Calculated properties

Ni2Co7 [Immm]; PET-OMat-S (machine-learned potential); formation energy per atom: 0.01 eV atom⁻¹
Ti2Au3 [Cmcm]; PET-OMat-S (machine-learned potential); formation energy per atom: -0.42 eV atom⁻¹
W2Pt4Ni3 [C2/m]; DFT-r2SCAN; formation energy per atom: -0.25 eV atom⁻¹
V6O [P-31m]; SCAN (remark: doubtful: it includes the strain energy of another functional's geometry); formation energy per atom: -0.50 eV atom⁻¹
Fe2PtMn2Ni2 [C2/m]; MACE-MPA-0 (machine-learned potential); formation energy per atom: -0.08 eV atom⁻¹
Sc2TiN3 [P-3m1]; RPA@r²SCAN; formation energy per atom: -1.97 eV atom⁻¹
Cs2Sn2STe2 [C2/m]; DFT-HSE06; formation energy per atom: -0.70 eV atom⁻¹
ZrPd6Bi [P4/mmm]; DFT-r2SCAN; formation energy per atom: -0.54 eV atom⁻¹
Ca2Ir4ZnGe3 [P-4m2]; PET-OMAD-S (machine-learned potential); formation energy per atom: -0.58 eV atom⁻¹
ScZr7 [Immm]; MACE-MPA-0 (machine-learned potential); formation energy per atom: 0.02 eV atom⁻¹
Ba2AlPbS6 [P4/mmm]; DFT-PBEsol; formation energy per atom: -1.00 eV atom⁻¹
NaZr2Cl6 [P-31m]; SevenNet-0 (machine-learned potential); formation energy per atom: -1.68 eV atom⁻¹
Au6NiBi [P4/mmm]; DFT-HSE06; formation energy per atom: 0.11 eV atom⁻¹
LaNi4In [Cmmm]; DFT-PBEsol; formation energy per atom: -0.32 eV atom⁻¹
Mg2SiO4 [C2/m]; DFT-HSE06 (remark: doubtful: it includes the strain energy of another functional's geometry); formation energy per atom: -2.70 eV atom⁻¹ [experiment: Mg2SiO4 (olivine, Pnma): formation enthalpy = -2170.4 kJ/mol (298.15 K)]
LaTiAl2O6 [P4/mmm]; SCAN (remark: doubtful: it includes the strain energy of another functional's geometry); formation energy per atom: -3.18 eV atom⁻¹